Simulation summary

At the HSE06+D3 level, HfW2O8 (P-3m1) shows a volume of 17 Å³/atom.
According to r²SCAN, InGa2AsSb2 (Cm) has a volume of 29 Å³/atom.
According to r²SCAN, MgCdSSe (P3m1) (+1% biaxial strain in the (0001) plane) has a static permittivity of 8.
At the MACE-MPA-0 (machine-learned potential) level, Sr2Hf3S8 (C2/m) shows a volume of 26 Å³/atom.